compound	space group	theory	remark	excess enthalpy over a mechanical mixture of I222 AcAg2BS4 and I222 AcAg2BSe4 [meV atom⁻¹]
AcAg2BSe3S	P1	rSCAN	doubtful: it includes the strain energy of another functional's geometry	3.531